Computed values

BaSrZnTeO$_6$ (No. 216) / DFT-PBEsol / birefringence (extraordinary less ordinary index) 0.000
Al$_4$As$_3$P (No. 215) / PBEsol+D3(BJ) / birefringence (extraordinary less ordinary index) 0.000
indium gallium phosphide In$_3$GaP$_4$ (No. 215) / DFT-PBEsol / birefringence (extraordinary less ordinary index) 0.000
MgZn3Te4 (P-43m) / DFT-PBE / birefringence (extraordinary less ordinary index) 0.000
Cu3VSe4 (P-43m) / DFT-PBE / birefringence (extraordinary less ordinary index) 0.000
zinc hafnium tin oxide Zn$_4$HfSnO$_8$ (No. 216) / DFT-PBEsol / birefringence (extraordinary less ordinary index) 0.000
LiCaH3 (Pm-3m) / DFT (LDA) / birefringence (extraordinary less ordinary index) 0.000
half-Heusler TiCoSb (No. 216) / DFT-PBE / birefringence (extraordinary less ordinary index) 0.000
half-Heusler ZrCoSb (No. 216) / DFT-PBE / birefringence (extraordinary less ordinary index) 0.000
rock salt GaN (No. 225) / DFT (LDA) / birefringence (extraordinary less ordinary index) 0.000
Li$_4$Zn$_4$As$_3$P (No. 215) / DFT (LDA) / birefringence (extraordinary less ordinary index) 0.000
magnesium arsenide Mg$_3$As$_2$ (No. 224) / DFT-PBEsol / birefringence (extraordinary less ordinary index) 0.000
aluminum gallium nitride AlGa$_3$N$_4$ (No. 221) / DFT (LDA) / birefringence (extraordinary less ordinary index) 0.000